We ran DFT (LDA) on the (11-20) surface of HfWN2 (P-6m2) (7.3 Å film) and found that its work function φ is 4.45 eV.

We ran DFT-PBEsol on a neutral Hf-site vacancy in BaHfO₂S (P4mm) (30-atom cell) and found that its average displacement of first-nearest-neighbor atoms away from the defect site is 0.338 Å and its largest displacement of a host atom is 0.370 Å.

When the (010) surface of ZrTiS4 (P21/m) (7.5 Å film) is calculated with DFT-PBE, the calculated lowest direct bandgap is 1.121 eV.

When a neutral Al-site vacancy in AlSb (aluminum antimonide) (Cmc2₁) (under -1% of biaxial strain in the (10-10) plane, 32-atom cell, Sb-rich) is calculated with PET-OMat-S+D3(BJ) (machine-learned potential), the formation energy is 2.34 eV.